Simulation summary

Within a learned potential, on a structure that it relaxed and DFT didn't, Mg₄Cu₂₀CdZn₁₅ (R3̄m) (partner: Cu(111), face: (1 1 0)) is found to have a work of adhesion to Cu(111) by a learned potential, on a structure that it relaxed and DFT didn't of 2.96 J/m².